Task: estimate the hybrid DFT (HSE06) result for B2 Ba1 Be2 F2 O6 Zn1 (P3̄).
Answer: formation enthalpy -2.83 eV atom⁻¹

Task: estimate the r²SCAN+rVV10 result for Au2 K2 Mg1 (Immm).
Answer: average volume per atom 28.1 Å³ per atom

Task: estimate the DFT (r2SCAN) result for the (110) Hg1 Pt2 Sb1 surface (Pbcm).
Answer: work function Φ 4.57 eV

Q: What does DFT (r2SCAN) give for Au2 Ca1 O6 (P3̄1m)?
A: The theoretical density is 7.41 g/cm^3, the energy above the lowest-energy combination of other phases is 260 meV atom⁻¹ and the cohesive energy is 3.59 eV atom⁻¹.

Task: estimate the r²SCAN, with independent particles result for Ba1 Os3 Re1 Si4 (Cm) (gap: HSE06).
Answer: layer thickness d (OD = 3, λ = 193 nm) 56 nm, thin-film refractive index (n) at λ = 193 nm 1.94 and extinction coefficient k of the film at 193 nm 1.90

Task: estimate the DFT (r2SCAN) result for B1 Sc2 Se1 Si1 (P6̄m2).
Answer: average volume per atom 15.8 Å³ per atom

Q: What does hybrid DFT (HSE06) give for Bi4 O9 Sr3 (Cc)?
A: The formation enthalpy is -1.73 eV atom⁻¹.

Task: estimate the DFT (r2SCAN) result for La4 Nb4 O27 W5 (P4/mmm).
Answer: average volume per atom 13.7 Å³ per atom